formula; space group; method; result
La₁₁Ni₄Al₉; Cmmm, #65; r2SCAN; volume per atom 24.8 Å³/atom
InSb2Se3; P-3m1; r²SCAN+rVV10; "average Bader charge of In 1.18 e; average Bader charge of Sb 0.52 e; average Bader charge of Se -0.74 e"